Simulation summary

[r²SCAN with HSE06 band edges] BaGeSi3O9 (space group P-6c2), K on Ba's site (remark: further charges may be stable): unpaired electrons (charge 0) = 1, unpaired electrons (charge -1) = 0.00
[r2SCAN] TiNb2O7 (space group Cm), neutral O vacancy, site 2a at 0.5 0 -0.0, O-rich (remark: Another defect let the crystal relax to a form that is 3 meV per atom lower, so the crystal is unstable at 0 K, and these numbers are for the undistorted form): unrelaxed formation energy = 4.53 eV